{"compound": "Ag2PdPt3S8", "space_group": "P2/m, no. 10", "method": "r2SCAN+rVV10", "ΔHf [eV atom⁻¹]": -0.4}
{"compound": "CdZn2O3", "space_group": "Cmc21", "method": "r2SCAN+rVV10", "ΔHf [eV atom⁻¹]": -1.5}
{"compound": "La2O", "space_group": "R-3m", "method": "r²SCAN", "ΔHf [eV atom⁻¹]": -1.9}
{"compound": "Hg7Nd2", "space_group": "P-3m1, no. 164", "method": "r²SCAN", "ΔHf [eV atom⁻¹]": -0.4}
{"compound": "Co3O8Os", "space_group": "Immm, no. 71", "method": "r²SCAN", "ΔHf [eV atom⁻¹]": -1.2}
{"compound": "AuEuHg2", "space_group": "Cmcm, no. 63", "method": "r²SCAN", "ΔHf [eV atom⁻¹]": -0.6}
{"compound": "CrGe2", "space_group": "P6222, no. 180", "system": "treated as non-magnetic", "method": "r²SCAN", "ΔHf [eV atom⁻¹]": 0.3}
{"compound": "YZn5", "space_group": "P6/mmm, no. 191", "method": "r²SCAN", "ΔHf [eV atom⁻¹]": -0.3}